{"compound": "amorphous In-Ga-Zn oxide (In:Ga:Zn = 2:1:1)", "system": "Ga atom (neighbours O at 1.84, 1.86, 1.87 and 1.89 Å; nearest metal In at 3.06 Å; 2.47 Å from the defect) at interstitial H (charge 0; as H on metal; nearest metals In at 1.9 Å, Ga at 2.5 Å, In at 3.0 Å, Zn at 3.2 Å and In at 3.3 Å)", "method": "DFT-r2SCAN", "remark": "a learned potential made the glass; the structure isn't a minimum in HSE06; this form is never the stable one in HSE06", "l = 0 component of the spin population in the atom's PAW augmentation sphere [electrons]": -0.002, "p-orbital spin population in the atom's PAW sphere [electrons]": -0.003, "atomic d spin population ρd within the PAW radius [electrons]": 0.000}
{"compound": "bare Ru(0001)", "system": "reaction NiCp2 → C10H9Ni* + H* (by C-H scission; NiCp2 = bis(cyclopentadienyl)nickel), 1.01 nm² cell", "method": "r2SCAN+rVV10", "remark": "this method missed its lab check on barriers; crowded by its periodic images", "apparent activation energy relative to the separated reactants [eV]": -3.74}
{"compound": "polar orthorhombic (Pca21) ZrO2 with Fe on 12.5% of the cation sites and compensating vacancies on 3.12% of the O sites", "system": "stress-free, one quasi-random Zr28Fe4O62 cell, single domain, axis 1 the long one and 3 along the polarization as counted from fluorite", "method": "DFT-PBEsol", "remark": "not checked against measurements", "elastic constant C44 [GPa]": 63, "elastic constant C55 [GPa]": 50, "elastic constant C66 [GPa]": 77}
{"compound": "WSi2", "space_group": "I4/mmm", "system": "slip by [100] on (010), between atomic planes 1.61 Å apart", "method": "DFT-r2SCAN", "length of the slip vector, b [Å]": 3.211}
{"compound": "Al3Ni", "space_group": "Pnma", "system": "0.2 at.% excess Al", "method": "PBEsol + transition-state theory with r2SCAN vibrations", "remark": "the same calculation in r2SCAN missed its lab check on diffusion in compounds; leaves out a mechanism that could be faster; a lower path may exist", "activation energy for net-transport (not tracer) diffusion of Al along the b axis at 300 °C [eV]": 2.15, "log10 of the mass-transport (non-tracer) diffusion coefficient of Al along the b axis in cm²/s at 100 °C": -30.7, "log10 of the mass-transport (non-tracer) diffusion coefficient of Al along the b axis in cm²/s at 300 °C": -20.6, "log10 of the mass-transport (non-tracer) diffusion coefficient of Al along the b axis in cm²/s at 400 °C": -17.8}
{"compound": "Bi at the Cu(111)/α-Al2O3(0001) coincidence interface with O-terminated α-Al2O3", "system": "one solute atom per 0.72 nm², matched at 13:4 surface cells, rotated by 13.9°, Al2O3 strained by -4.2% and -4.2%", "method": "DFT-r2SCAN", "remark": "this method missed its lab check; an idealized interface, with no sites tried inside the Al2O3; the host has moments that may be an artifact; the fracture surfaces are metastable; the conductor would break within itself first; the bare oxygen-rich face may have a lower form", "Rice-Wang strengthening energy per solute atom (positive = strengthening, negative = embrittling), solute remaining on the Cu surface [eV]": -1.97, "change in work of separation per area for cleavage that leaves the solute on copper [J/m2]": -0.44}
{"compound": "amorphous multicomponent oxide with In, Ga and Zn cations in a mole ratio of 10:1:1", "system": "O atom (bonded to 4 In; 3.72 Å from the defect) at an O vacancy (charge 0; the missing O was bonded to 3 In; nearest metals In at 1.8 Å, In at 2.3 Å, In at 2.3 Å, In at 3.1 Å and In at 3.6 Å)", "method": "DFT-r2SCAN", "remark": "such values missed their lab check; a learned potential made the glass; it may ionize in a larger cell; the sign means little, as η is near 1", "¹⁷O quadrupolar coupling constant C_Q [MHz]": -2.53, "asymmetry parameter η of the electric field gradient tensor": 0.92}
{"compound": "unsupported (001) nanosheet comprising 6 cationic layers of orthorhombic Pca21-HfO2", "system": "polar axis c, 1×2 cell, with 2 × (OH⁻ added on the positive face and H⁺ added on the negative face), doped with 2 Nd for Hf and 1 O vacancy per 52 Å² cell, dopants in the outermost cation layer at the polarization's negative face", "method": "PBEsol on r2SCAN+rVV10 geometries", "remark": "not checked against measurements; sensitive to the arrangement of H", "change in vacuum-level offset upon doping (positive-polarization face minus negative-polarization face) [eV]": 0.29}
{"compound": "gas-phase reaction BBr3(C2H4) → BBr3 + C2H4", "method": "ωB97M(2)//PBE0-D3(BJ)", "remark": "this method missed its lab check; a ligand is only loosely held", "bond dissociation enthalpy (BDE) at 298 K [kJ/mol]": 5.5}
{"compound": "Si(nPr)(OMe)3 adsorbed on α-cristobalite SiO2(101) with 4.9 single silanols per nm²", "system": "coverage 0.61 per nm², intact", "method": "RPBE-D3//r2SCAN+rVV10", "remark": "the same calculation in r2SCAN+rVV10 missed its lab check", "adsorption energy (negative if bound) [eV]": -0.96}
{"compound": "atomic oxygen occupying a subsurface interstice of cobalt/silicon-terminated CoSi(100)", "system": "1.3 O atoms/nm², most stable site up to 2.15 Å deep", "method": "BEEF-vdW on rescaled rev-vdW-DF2 geometries", "remark": "the same calculation in rev-vdW-DF2 missed its lab check on pure metals; the clean slab may be magnetic", "energy of absorption of oxygen with respect to gaseous H2O minus H2 (negative when exothermic) [eV]": 2.57}
{"compound": "gaseous AlMe2(NSi2H6)", "system": "name: (disilylamido)dimethylaluminium", "method": "ωB97X-D3(BJ)", "zero-point vibrational energy [eV]": 3.531}